Computed values

Q: What does MACE-MPA-0 (machine-learned potential) give for Mn₂B [I4/mcm] (ε_biax = +2% in the (100) plane)?
A: The lowest optical phonon frequency at Γ (imaginary shown as negative) is 52.49 1/cm.

Q: What does PET-OMAD-S (machine-learned potential) give for ordered In₀.₇₅Al₀.₂₅As [P3m1] (ε_biax = +1.5% in the (0001) plane)?
A: The lowest optical phonon frequency at Γ (imaginary shown as negative) is 36.26 1/cm.

Task: estimate the SevenNet-0 (machine-learned potential) result for In₂Si₂S₃O₃ [P1].
Answer: lowest optical phonon frequency at Γ (imaginary shown as negative) 39.18 1/cm

Q: What does DFT (PBEsol) give for wolframite-type WMgO₄?
A: The lowest optical phonon frequency at Γ (imaginary shown as negative) is 97.06 1/cm.

Task: estimate the rVV10 result for PtTiSSe₃ [Pm].
Answer: lowest optical phonon frequency at Γ (imaginary shown as negative) 86.96 1/cm

Q: What does r2SCAN meta-GGA give for Sc4La3BiO12 [P1] (+2% biaxial strain in the (001) plane, other dimensions held)?
A: The lowest optical phonon frequency at Γ (imaginary shown as negative) is 42.69 1/cm, the relative permittivity εr (electronic contribution, averaged over directions) is 4.783 and the zero-frequency electronic refractive index (directional average) is 2.187.

Task: estimate the r2SCAN meta-GGA result for D019 Ti3In [P63/mmc].
Answer: lowest optical phonon frequency at Γ (imaginary shown as negative) 90.48 1/cm

Q: What does DFT-LDA give for Tl₂PBi [I4̄2d]?
A: The lowest optical phonon frequency at Γ (imaginary shown as negative) is 16.31 1/cm.